Calculated properties

r2SCAN gives a neutral chromium-on-arsenic antisite defect (next to 3 Cr and 6 Ti) in TiCrAs in P-62m (27-atom host supercell) a density of states within about 0.4 eV of the Fermi energy of 0.549 states/eV per atom. HSE06 predicts that a sheet of NbCr2Se6 in C2/m (1 layer) has a net spin moment of 0.62 μB/atom. PET-OMat-S (machine-learned potential) gives germanium-site arsenic (4-fold site) in Ca2CuZn4Ge3 in C222 (1-in-9 replacement) a substitutional energy of -0.16 eV. r2SCAN gives the (110) surface of Hf4CuZn in P4/mmm (4.5 Å film) a density of states within about 0.2 eV of the Fermi energy of 1.231 states/eV per atom. r2SCAN predicts that Cu2C3S3 in P-1 has a lattice constant a of 3.887 angstrom, a lattice parameter b of 8.229 angstrom and a lattice constant c of 8.317 angstrom. PBEsol predicts that silicon-site aluminum in Nb4ZnSi in P4/mcc (1-in-4 replacement) has a substitutional energy of 1.53 eV. r2SCAN gives the (001) surface plane of ZrCo4P2 in P42/mnm (thickness t = 7.0 Å) (remark: doubtful) a γ_surf of 2.26 J/m2. r2SCAN gives carbon-site arsenic in B6C in R-3m (1-in-8 replacement) a density of states within about 0.4 eV of the Fermi energy of 0.145 states/eV per atom. r2SCAN+D3(BJ) predicts that ZrTaNb4W2S16 in Amm2 has a mean Zr–neighbor distance (6 nearest neighbors) of 2.529 angstrom. DD-RSH-CAM gives a neutral Zn interstitial in Cd2Zn3S2Te3 in R3m (30-atom cell) a calculated largest gap near EF of 1.714 eV and a calculated energy gap between occupied and unoccupied states of 1.714 eV. r2SCAN+D3(BJ)-ATM predicts that the (100) surface of BaAu2SnSb in I-4m2 (7.1 Å film) has an electron work function of 3.92 eV. HSE06 predicts that a neutral Ga-on-Ge antisite in Sr4Ga3Ge in Pmm2 (32-atom cell) has a density of states within about 0.4 eV of the Fermi energy of 0.533 states/eV per atom. r2SCAN gives Mo substituting for V in α-Cu3V2O8 in P-1 (1 in 4) a net spin magnetic moment per cell of 5 Bohr magnetons and a maximum atom-resolved spin moment of 0.637 Bohr magnetons. HSE06+D3 predicts that a sheet of SnGeSe4 in C2/c (1 layer) has a calculated energy band gap of 1.04 eV. r2SCAN gives a neutral Si vacancy in La4Si3 in I-43d (28-atom cell) an average outward displacement of the defect's nearest neighbors of 0.079 angstrom and a maximum displacement of a host atom from its unrelaxed position of 0.133 angstrom. LDA predicts that the (110) surface plane of TiMo3 in Fm-3m (thickness t = 11.0 Å) has an electron work function of 4.74 eV. TM gives the (11-20) surface plane of CaAuAs in P63mc (thickness t = 8.8 Å) (remark: doubtful: it includes the strain energy of another functional's geometry) a γ_surf of 0.95 J/m2. r2SCAN gives BaSrNCl in R3m an average volume per atom of 25.3 Å³/atom. SevenNet-l3i5 (machine-learned potential) gives the (010) surface of Zr3MoC2N2 in Cm (4.8 Å film) a γ_surf of 2.48 J/m2. TM predicts that the (001) surface plane of InHBr in C2/m (thickness t = 13.4 Å) has an EA of 2.89 eV. r2SCAN predicts that barium-site potassium in BaPdAuGe2 in Cmme (1-in-6 replacement) has a density of states within about 0.4 eV of the Fermi energy of 0.477 states/eV per atom. r2SCAN+rVV10 predicts that ZrBr2Cl in Amm2 has a calculated largest gap near EF of 1.471 eV and a calculated energy gap between occupied and unoccupied states of 0.337 eV. PBEsol predicts that the (010) surface plane of MnIr5 in Cmmm (thickness t = 22.7 Å) has an average distance from each atom to its closest neighbor of 2.630 angstrom, a height difference between the highest and lowest nuclei in the film of 20.59 angstrom and a shortest interatomic contact of 2.560 angstrom. HSE06 predicts that the (100) surface plane of YGe3 in Cmcm (thickness t = 10.0 Å) has a density of states within about 0.2 eV of the Fermi energy of 0.475 states/eV per atom.